Simulation summary

At the r2SCAN+rVV10 level, the ligand transfer O* + GeF4 → O-GeF3* + F*, which hands F to a top Mo atom (originally bonded to 6 O) on adsorbate-free α-MoO3(010) (1.29 nm² supercell) (remark: the slab may be too thin) shows a fluorine-molybdenum distance in the transition-state geometry, for the bond that forms of 2.22 Å, a germanium-oxygen distance in the transition-state geometry, for the bond that forms of 1.92 Å, a Ge-F separation at the saddle point (bond broken in the reaction) of 1.89 Å and a lower bound on the barrier's imaginary frequency along the reaction coordinate at the transition state of 61 1/cm.